When Ga8As5Sb3 (space group Cm) (under uniaxial strain of +0.5% in the [001] direction) is calculated with GGA-PBE, the energy relative to the unstrained cell is 0.156 meV/atom and the uniaxial stress, positive in tension is 0.440 GPa.
When K4CdP2 (space group R-3m) (under uniaxial strain of -1.6% in the [11-20] direction) is calculated with SevenNet-l3i5 (machine-learned potential), the energy relative to the unstrained cell is 0.688 meV/atom and the uniaxial stress, positive in tension is -0.374 GPa.
We ran r²SCAN on Cd2HgF6 (space group P-3m1) (+1.5% biaxial strain in the (0001) plane) and found that its energy relative to the unstrained cell is 1.595 meV/atom and its mean in-plane stress, positive in tension is 1.482 GPa.
We ran bond-order (force field) on zinc-blende GaAs (space group F-43m) (+1.2% biaxial strain in the (110) plane) and found that its energy relative to the unstrained cell is 2.987 meV/atom and its mean in-plane stress, positive in tension is 1.737 GPa.